Calculated properties

| Formula | System | Method | Net spin on the atom (in its Voronoi cell) [electrons] |
|---|---|---|---|
| Si (elemental silicon) | In–B complex (InSi–BSi), charge -1, spin 1/2, about C3v symmetry, nucleus: In with 1 B at 2.46 Å and 3 Si at 2.56 Å, part of the defect, 2.46 Å from the atom with the most spin | PBEsol on HSE06 geometries | 0.076 |